Simulation summary

| crystal | space group | method | result |
|---|---|---|---|
| InZn6Ba2 | P-3m1 | DFT-r2SCAN | plasma energy 4.34 eV; rms Fermi velocity ⟨v_F²⟩^(1/2) 5.87 ×10⁵ m/s; ρ_0λ product 17.2 ×10⁻¹⁶ Ω m²; ħω_p,min 3.99 eV; maximum Drude plasma frequency 4.51 eV; resistivity × MFP along the best axis 16.3 ×10⁻¹⁶ Ω m² |
| AuScGe | P-62m | DFT-r2SCAN | plasma energy 1.31 eV; rms Fermi velocity ⟨v_F²⟩^(1/2) 2.65 ×10⁵ m/s; ρ_0λ product 89.9 ×10⁻¹⁶ Ω m²; ħω_p,min 0.94 eV; maximum Drude plasma frequency 1.83 eV; resistivity × MFP along the best axis 48.2 ×10⁻¹⁶ Ω m² |
| Ru2FeNb | Fm-3m | DFT-r2SCAN | plasma energy 4.08 eV; rms Fermi velocity ⟨v_F²⟩^(1/2) 5.90 ×10⁵ m/s; ρ_0λ product 18.3 ×10⁻¹⁶ Ω m²; degree of spin polarization of the current -21 % |
| Ag5Mg7Sr | Imm2 | DFT-r2SCAN | plasma energy 5.12 eV; rms Fermi velocity ⟨v_F²⟩^(1/2) 6.89 ×10⁵ m/s; ρ_0λ product 14.3 ×10⁻¹⁶ Ω m²; ħω_p,min 4.94 eV; maximum Drude plasma frequency 5.32 eV; resistivity × MFP along the best axis 13.6 ×10⁻¹⁶ Ω m² |